Calculations on a (1 0 0)-oriented surface of In$_{2}$Ga$_{2}$S$_{3}$Se$_{3}$ [C2, no. 5] (19.0 Å film) with PET-OMAD-S (machine-learned potential) yield a surface energy γ of 0.30 J m⁻².
With HSEsol, we obtain for a (10-10)-oriented surface of La$_{3}$Pt$_{2}$NiSn$_{3}$ [P-62m, no. 189] (13.1 Å film) (remark: doubtful: it includes the strain energy of another functional's geometry) a surface energy γ of 1.27 J m⁻².
With hybrid DFT (HSE06), we obtain for a (1 0 0)-oriented surface of ScZrTe [P4/nmm, no. 129] (12.2 Å film) (remark: doubtful: it includes the strain energy of another functional's geometry) a surface energy γ of 1.09 J m⁻².
Calculations on a (1 0 0)-oriented surface of Y$_{2}$ScTe$_{2}$ [P4/mbm, no. 127] (12.0 Å film) with HSE12s (remark: doubtful: it includes the strain energy of another functional's geometry) yield a surface energy γ of 0.80 J m⁻².
With DFT (r2SCAN), we obtain for a (11-20)-oriented surface of BaThSb$_{2}$ [R-3m, no. 166] (11.5 Å film) a surface energy γ of 0.87 J m⁻².
Calculations on the (010) surface of CaYO4 [Cm] (5.6 Å film) with SOGGA (remark: doubtful: it includes the strain energy of another functional's geometry) yield a surface energy γ of 0.98 J m⁻².
With hybrid DFT (HSE06), we obtain for a (0 1 0)-oriented surface of LiO (lithium peroxide) [Pnma, no. 62] (9.8 Å film) a surface energy γ of 0.62 J m⁻².
Calculations on the (110) surface of Sc2RuIr [Fm-3m] (4.5 Å film) with TM (remark: doubtful: it includes the strain energy of another functional's geometry) yield a surface energy γ of 2.31 J m⁻².
Calculations on a (0 0 1)-oriented surface of YP$_{5}$ (yttrium pentaphosphide) [P2$_{1}$/m, no. 11] (15.5 Å film) with GAM yield a surface energy γ of 1.49 J m⁻².
Calculations on a (1 1 0)-oriented surface of Co$_{4}$PtNi$_{8}$ [C2/m, no. 12] (9.6 Å film) with PET-OMat-S (machine-learned potential) yield a surface energy γ of 2.42 J m⁻².
With hybrid DFT (HSE06), we obtain for a (0 1 0)-oriented surface of Mg$_{3}$Au$_{2}$Zn$_{4}$ [C2/m, no. 12] (6.4 Å film) (remark: doubtful: it includes the strain energy of another functional's geometry) a surface energy γ of 0.95 J m⁻².
Calculations on a (1 0 0)-oriented surface of Cu$_{3}$In [I4/mmm, no. 139] (7.6 Å film) with DFT (PBEsol) yield a surface energy γ of 1.37 J m⁻².